Compound; Space group; Functional; Result
orthorhombic O4 Ti1 V1; Pnc2; MACE-MPA-0 (machine-learned potential); lowest optical-branch frequency at the BZ center (negative for an imaginary mode) -145.2 cm⁻¹
monoclinic Ge2 Ni7 Pt1 Si6; Pm; RPBE; electronic density of states near the Fermi level (within about 0.4 eV) 0.289 states/eV per atom